Calculated properties

At the r2SCAN on HSE06 geometries level, substitutional Sn on the As site in zinc-blende AsGa (charge 0, spin 1/2, about C1 symmetry, nucleus: As with 4 Ga at 2.45 to 2.47 Å, 3.99 Å from the atom with the most spin) (remark: probably depends on the cell's size; sensitive to the k-mesh; rough, as it's sensitive to the k-mesh) shows an arsenic-75 quadrupolar coupling constant C_Q of -4.70 MHz.